DFT results

At the PBE0-D3(BJ)//ωB97X-D3(BJ) level, the polar dissociation of an isolated AsH(SiH3) molecule by electron impact to isomerized As(SiH3)⁺ and H⁻ (remark: not checked against measurements) shows a thermochemical onset at 0 K of 10.55 eV.
At the ωB97M-V//ωB97X-D3(BJ) level, the fragmentation pathway [SnFBr2]⁺ → SnBr2 + [F]⁺ (gas phase) (remark: not checked against measurements) shows a 0 K dissociation energy of 11.74 eV.